At the DFT (PBEsol) level, VMo<sub>4</sub>(0001) surface (#166) (17.9 Å thick layer) shows an electron work function of 4.00 eV.
At the DFT-LDA level, CoCuInBi(010) surface (#26) (16.4 Å thick layer) shows an electron work function of 4.53 eV.